Computed values

gas-phase ligand exchange MoHCp(CO)3 + Al(CH3)3 → MoH(CH3)(CO)3 + Al(CH3)2Cp by ωB97X-D3(BJ) -> bond length r(Mo–C) (reactant 1, reacting bond) 2.31 Å, Mayer's bond order for the reacting molybdenum-carbon bond in the first-listed reactant 1.96, Mo partial charge in the first reactant (Hirshfeld scheme) 0.30 e, d(Al–C) of the reacting bond in the second reactant 1.96 Å, MBO of the reacting Al–C bond in reactant 2 1.05, aluminum partial charge in reactant 2 (Hirshfeld scheme) 0.59 e